Q: What does r²SCAN+rVV10 give for the reaction GeH3SiH3(g) → GeH2SiH3* + H* (dissociative adsorption) at two bonded surface atoms (bare Si and bare Si) on otherwise passivated Si(110):H surface (lateral cell size 1.25 nm²)?
A: The length of the new Ge-Si bond in the product is 2.40 Å and the length of the new H-Si bond in the product is 1.50 Å.